{"formula": "clean InP(001)-2×4 with mixed dimers", "case": "reaction GeH4(g) → GeH3* + H* (dissociative adsorption; GeH3 goes to the In atom and H to the P atom) at the two atoms of one dimer (bare In and bare P), 2.77 nm² cell", "xc": "rev-vdW-DF2//r2SCAN+rVV10", "remark": "r2SCAN+rVV10 missed its lab check on barriers", "forward barrier from the adsorbed state [eV]": 0.97, "E_TS relative to the separated reactants [eV]": 0.68, "reverse activation barrier E_a,r [eV]": 1.44, "overall energy barrier (largest rise from any state to a subsequent one) [eV]": 0.97}